DFT results

HSE06 predicts that the NH-decorated oxygen vacancy close to the a-SiO2/a-InGaZnO4 interface in model 2 (0.5 Å into the a-InGaZnO4 from interface 1) (remark: one site in one model; a metastable level; the glass itself may hold the carrier; the passivant doesn't stay bonded at the defect; includes a wider rearrangement of the stack; this method missed its lab check) has a (+3/+2) charge transition level above the VBM of amorphous InGaZnO4 of 0.95 eV and a (+2/+1) charge transition level above the VBM of amorphous InGaZnO4 of 0.37 eV.